Computed values

- CoTi3S6 (space group P-31c): DFT-r2SCAN heat of formation -1.4 eV/atom